Formula, Space group, Theory, Remark, Energy relative to the composition-weighted average of CuMoO4 and ZnMoO4 in their C2/c forms [meV/atom]
ZnCuMo2O8 (zinc copper molybdenum oxide), P-1, MS0, doubtful: it includes the strain energy of another functional's geometry, 1.659